First-principles data

- ordered TlI0.5Cl0.5 (space group Pm, no. 6): RPA@r²SCAN energy of mixing from TlI and TlCl in the Cmcm structure 45.90 meV/atom